We ran transition-state theory on r2SCAN+rVV10 on the reaction SiH4(g) → SiH3* + H* (dissociative adsorption; SiH3 goes to the Ga atom and H to the Sb atom) at two bonded surface atoms (bare Ga and bare Sb) on clean (110) surface of GaSb (1.58 nm² supercell) (remark: this method missed its lab check on barriers) and found that its lg(r/s⁻¹) per free surface site, gas → TS, 1 Torr, 400 °C is -2.6, its lg(r/s⁻¹) per free surface site, gas → TS, 1 Torr, 550 °C is -1.4, its lg(r/s⁻¹) per free surface site, gas → TS, 1 Torr, 700 °C is -0.6, its log10 k$_{ads}$→TS (k in s⁻¹) at 400 °C is 4.2, its log10 k$_{ads}$→TS (k in s⁻¹) at 550 °C is 5.6 and its log10 k$_{ads}$→TS (k in s⁻¹) at 700 °C is 6.7. When Al6Re (Cmcm) (0.2 at.% excess Re) is calculated with RPBE + dilute-defect thermodynamics (remark: the same calculation in r2SCAN missed its lab check on diffusion in compounds; a lower path may exist), the Q$_{eff}$ (E$_f$ + E$_m$) for diffusion via Re interstitials, ∥ a, 300 °C is 2.31 eV. When the etch step Br2(g) → Br (on 1 Ge) + Br (on 1 O) (Br2 breaking its Br-Br bond) on bare rutile GeO2(110) (1.07 nm² cell) is calculated with r2SCAN+rVV10 (remark: not checked against measurements; sensitive to the slab's thickness), the reactant adsorption energy (negative if bound) is -0.75 eV and the ΔE (separated reactants → product) is -0.49 eV. We ran G0W0@ωB97X-D3(BJ)//ωB97X-D3(BJ) on gaseous CoCp(CO)(OH2) (name: aqua(carbonyl)(cyclopentadienyl)cobalt) (remark: not checked against measurements; a ground state's spin is unsure) and found that its ionisation energy of occupied level 19, counted from the highest, degenerate levels grouped is 15.2 eV, its ionisation energy of occupied level 20, counted from the highest, degenerate levels grouped is 15.3 eV, its ionisation energy of occupied level 21, counted from the highest, degenerate levels grouped is 15.9 eV, its ionisation energy of occupied level 22, counted from the highest, degenerate levels grouped is 17.1 eV, its ionisation energy of occupied level 23, counted from the highest, degenerate levels grouped is 17.5 eV and its ionisation energy of occupied level 24, counted from the highest, degenerate levels grouped is 18.5 eV. We ran LAK on r2SCAN geometries on an O atom (bonded to 3 In and 1 Zn at 1.95 to 2.47 Å) in amorphous indium-zinc oxide (5:1 In:Zn) (quenched structure 5, no defects) (remark: such values missed their lab check; a learned potential made the glass; the sign means little, as η is near 1) and found that its electric quadrupole coupling constant C_Q of the O-17 nucleus is 2.02 MHz. We ran rev-vdW-DF2 on the band of the symmetric C-H stretch of CH3 bonded to Si (3 modes per cell) at the reacting site after the step S-H* + SiMe3(NMe2) → S-SiMe3* + HNMe2 on Ge(100)-(2×1), with one SH and one H on each dimer, and every SH on the same side of the row (1.3 nm² cell) (remark: the product may have lower forms) and found that its harmonic band position averaged over modes with intensities as weights is 2932 1/cm. We ran r2SCAN + transition-state theory on interstitial H in amorphous In-Ga-Zn oxide (In:Ga:Zn = 1:3:6) (154-atom sample no. 1) (remark: a learned potential made the glass; the activation energy is too high, to judge by measurements) and found that its lg(D / cm² s⁻¹) at 100 °C for q = +1 is -15.8, its lg(D / cm² s⁻¹) at 200 °C for q = +1 is -12.8, its lg(D / cm² s⁻¹) at 300 °C for q = +1 is -10.9 and its lg(D / cm² s⁻¹) at 400 °C for q = +1 is -9.5. When N in a subsurface interstitial site of stepped Rh(211) (1.4 N/nm², most stable site at a depth of 2.15–4.3 Å) is calculated with rev-vdW-DF2, the height of N relative to the top atomic plane of the clean surface is -3.72 Å, the nearest N–Rh separation is 2.00 Å and the AIM atomic charge q_N is -0.83 e. We ran r2SCAN with HSE06 band edges on Ba on Nb's site in B-Nb2O5 (C2/c) and found that its 0–0 transition energy for electron capture starting from charge state 0 is 2.26 eV, its relaxation energy for electron capture in charge state 0 is 1.12 eV, its average vibrational quantum for electron capture by a centre of charge 0 is 81 meV, its lower limit of the Huang-Rhys parameter for electron capture at q = 0 is 13.9, its classical activation energy for non-radiative electron capture by a centre of charge 0 is 0.29 eV and its PL FWHM (300 K, electron capture, initial charge 0) is 0.74 eV. When rock salt GaN with Li on 16.7% of the cation sites and Ta on 16.7% of the cation sites (stress-free, one quasi-random Ga32Li8Ta8N48 cell) is calculated with DFT-PBEsol (remark: not checked against measurements), the lattice constant a is 4.274 Å. When the etch step (*N)2(*NH)SiF + HF(g) → (*N)(*NH)SiF2 + *NH (HF breaking the Si-N back bond (to *N), with a neighbouring group of the surface as the proton's relay) on OH/NH-terminated β-Si$_3$N$_4$(0001) (6.0 OH/nm², 6.0 NH/nm²) (cell area 1.50 nm²) is calculated with r2SCAN+rVV10 (remark: not checked against measurements; the surface is metastable, as it has a lower form), the reactant adsorption energy (negative if bound) is -0.63 eV, the ΔE (separated reactants → product) is 0.10 eV and the ΔE$_r$ for the best of the sites examined (separated reactants to product) is -0.28 eV. When RuHCl(CO)$_3$* dissociation to RuCl(CO)$_3$* + H* on the RuAl(110) surface exposing both Al and Ru is calculated with r2SCAN+rVV10//rev-vdW-DF2 (remark: this method puts whole depositions too far uphill; the slab's lower magnetic state isn't used), the energy change of the surface reaction, each species adsorbed on its own is -0.63 eV. We ran PBEsol ΔSCF on HSE06 geometries on an N atom (bonded to 2 Si at 1.61 Å with an angle of 157°; 3.7 Å from the defect's centre; 1.7 Å into the amorphous Si4O5N2 from the interface) at an N vacancy (charge -1; 1.6 Å into the amorphous Si4O5N2 from the interface) in a stack of Si$_4$O$_5$N$_2$ film on the Si(001) substrate (remark: atoms' shifts narrowly missed their lab check; one small model of the interface) and found that its N 1s core-level shift with respect to the mean binding energy in the interior of a-Si$_4$O$_5$N$_2$ without the defect is -3.24 eV, its initial-state contribution to the N 1s core-level shift relative to the mean line position inside defect-free amorphous Si$_4$O$_5$N$_2$ is -2.69 eV and its N 1s final-state shift, referenced to the mean peak position in the interior of the pristine amorphous Si$_4$O$_5$N$_2$ is -0.55 eV. We ran optB86b-vdW on r2SCAN geometries on tin diffusing by the vacancy mechanism in zirconium carbide (ZrC) (No. 225) (replacing zirconium, with a zirconium-site vacancy as its partner) (remark: not checked against measurements) and found that its impurity–vacancy binding energy (positive if attractive) is 2.57 eV. When ZrO$_2$:(Si,Ce) in the polar Pca2₁ phase, on 3.12% and 3.12% of cation sites respectively (unstressed, one Zr$_{30}$SiCeO$_{64}$ special quasi-random structure, single-domain, long axis labelled 1, positive 3 along the polarization relative to the fluorite parent phase) is calculated with DFT-r2SCAN (remark: not checked against measurements), the e33 is -1.74 C m⁻², the e31 is -2.14 C m⁻², the e32 is -2.02 C m⁻², the e15 is -0.41 C m⁻² and the e24 is 0.96 C m⁻². When an ordered substitutional alloy with Zr occupying 1/16 of the Mo sites in molybdenum (Mo) (No. 229) (neutral Mo$_{15}$Zr supercell, space group Pm-3m, uniaxial tension along [100], transverse stresses relaxed) is calculated with RPBE, the tensile Cauchy stress σ at a strain of 1% is 3.27 GPa, the tensile Cauchy stress σ at a strain of 2.5% is 7.85 GPa, the tensile Cauchy stress σ at a strain of 5% is 14.6 GPa, the tensile Cauchy stress σ at a strain of 7.5% is 20.2 GPa, the tensile Cauchy stress σ at a strain of 10% is 24.0 GPa and the tensile Cauchy stress σ at a strain of 11.2% is 24.8 GPa. We ran r2SCAN+rVV10 on the band of the antisymmetric deformation of CH3 bonded to Si (6 modes per cell) at the reacting site before the step O-SiMe3* + SiH2(NEt2)2 → O-SiH2(NEt2)* + SiMe3(NEt2) (earlier: SiMe3(NMe2) binds at O-H and loses NMe2 as HNMe2) on α-cristobalite SiO$_2$(101) slab bearing 4.9 single silanols (≡Si-OH) per square nanometer of surface (1.6 nm² surface cell) (remark: such values missed their lab check in r2SCAN+rVV10) and found that its lowest harmonic frequency in the band is 1434 1/cm, its upper end of the band's harmonic frequency range is 1465 1/cm, its harmonic wavenumber ν̃ probed by a surface-normal electric field is 1460 1/cm and its harmonic vibrational frequency (E ∥ surface) is 1449 1/cm. When the etch reaction TiO2(s) + 4 CH3SH(g) → Ti(SCH3)4(g) + 2 H2O(g) of TiO$_2$ bulk phase (P42/mnm) is calculated with RPBE//r2SCAN+rVV10 (remark: only r2SCAN+rVV10 has a lab check's verdict), the overall reaction energy, normalized per atom removed is 1.58 eV. We ran PBE0-D3(BJ)/SMD//B3LYP-D4 on the splitting of the silicon model compound Si(SiH$_3$)$_2$(OH)-SiH$_3$ at the Si-Si bond by NH$_3$ in water (microsolvated by 3 extra waters, 1 mol/L etchant, associative route) (remark: this method missed its lab check; no saddle was found, so a constrained structure stands in for it) and found that its ΔG‡(TS1) vs. separated reactants (Si–N formation, 25 °C) is 57.3 kJ mol⁻¹ and its Gibbs free energy of TS2 (Si–Si bond cleavage) relative to the separated reactants at 25 °C is 117.1 kJ mol⁻¹. We ran RPBE on a single Zn adatom on Nb(110) (remark: the same calculation in r2SCAN+rVV10 missed its lab check on barriers) and found that its activation energy for adatom hopping along the easiest direction is 0.105 eV. We ran rev-vdW-DF2 on the reaction NiCp(NO)* → Ni(NO)* + (Cp)* on Ni-terminated δ-Ni2Si(100) (axes b < a < c) precovered with 3.8 Cl per nm² (1.05 nm² cell) (remark: this method missed its lab check on clean surfaces' barriers; the layer rearranges into a higher form than its reference, and a lower one may exist; an adsorbate's ring lies on the surface, and has nearly left its metal; the barrier may be too high, as the path starts above the reactants' lowest state) and found that its forward activation barrier from the adsorbed reactant is 1.25 eV. We ran LAK on r2SCAN geometries on an O atom (bonded to 4 Zn; 3.29 Å from the defect) at an O vacancy (charge 0; the missing O was bonded to 1 In and 3 Zn; nearest metals In at 2.1 Å, Zn at 2.2 Å, Zn at 2.5 Å, Zn at 2.7 Å and Zn at 3.1 Å) in amorphous In-Zn oxide (In:Zn = 1:5) (remark: such values missed their lab check; a learned potential made the glass; it may ionize in a larger cell) and found that its electric quadrupole coupling constant C_Q of the O-17 nucleus is 2.40 MHz. We ran rev-vdW-DF2 on the decomposition of surface-bound O$_2$ to 2 surface-bound oxygen atoms on Ir(211) already carrying 9.1 O per nm² (supercell area of 1.09 nm²) (remark: the layer has a lower arrangement that the search missed; the layer rearranges into a higher form than its reference, and a lower one may exist; the search may have missed a lower arrangement of the layer) and found that its length of the breaking O-O bond at the TS is 1.76 Å, its ν$_{imag}$ of the transition state (magnitude, slab frozen) is 350 1/cm, its net Bader charge of the adsorbate at the transition state is -0.84 e and its ΔE$_{ZPE}$‡ for the forward reaction is -0.03 eV. When a tin–tin defect pair (Sn$_{\mathrm{Hf}}$–Sn$_{\mathrm{Hf}}$) in m-hafnium oxide (minimum-energy configuration at every charge state) is calculated with HSEsol (remark: its two charges lie on unlike sites or axes; not checked against measurements), the (2-/0) charge transition level above the VBM is 4.60 eV, the d(E$_T$ − E$_V$)/dp, 0/-2 level is 59 meV/GPa and the linear pressure coefficient of E$_{CBM}$ − ε(0/-2) is -48 meV/GPa.